| Formula | Case | Method | Remark | NQCC C_Q for ¹⁷O [MHz] | η (EFG) |
|---|---|---|---|---|---|
| reduced-density amorphous InGaZnO4 (ρ = 5.24 g cm⁻³) | O atom (of a hydroxyl; neighbours Ga at 1.89 Å (which has 4 O), Zn at 2.02 Å (4 O); H at 0.973 Å; 0.97 Å from the defect) at interstitial H (charge +1; as a hydroxyl; nearest metals Ga at 2.4 Å, Zn at 2.5 Å, Ga at 2.7 Å, Ga at 3.4 Å and Zn at 3.5 Å) | HSE06 on r2SCAN geometries | such values missed their lab check; a learned potential made the glass | -6.74 | 0.70 |